crystal & space group & system & functional & remark & result \\
\hline
orthorhombic SnCGeSi5 & Pmm2 & strained +6.75% in shear between [001] and [010] & GFN1-xTB (tight binding) & without LO-TO splitting & highest-frequency Γ mode without LO–TO splitting 609 cm-1 \\
TiZrVSe6 & R3 & - & r2SCAN+SOC & - & calculated electronic band gap 0.00 eV \\
hexagonal zirconium sulfide (Zr2S) & P63/mmc & +0.75% strain applied along the [0001] axis & DFT (LDA) & - & calculated electronic band gap 0.00 eV \\
AlPS3Se & P1 & +0.8% biaxial strain in the (001) plane & DFT-r2SCAN & - & atomic volume 24.0 Å³ per atom \\